Simulation summary

Within r2SCAN+rVV10, HgIn$_{2}$Te$_{3}$Se in P2$_{1}$2$_{1}$2$_{1}$, No. 19 is found to have a density of 6.29 g/cm³, an energy above competing phases of 10 meV/atom and a cohesive energy of 2.74 eV/atom. Within r2SCAN, Y3SnN4 in Pm-3m is found to have a shear modulus of 102 GPa and a Young's modulus of 250 GPa.